Task: estimate the r²SCAN+rVV10 result for a Cl atom (in ClH2NOV; bonded to V) of the adsorbed product of the step O-VOCl2* + NH3 → O-VOCl(NH2)* + HCl (earlier: VOCl3 binds at O-H and loses Cl as HCl) on α-cristobalite SiO2(101) surface with 4.9 single silanol groups per nm² (coverage 0.61 × 10¹⁴ cm⁻²) (remark: the product may have lower forms).
Answer: Cl–V bond length 2.16 Å and z coordinate relative to the highest non-hydrogen atom of the slab without adsorbate 3.3 Å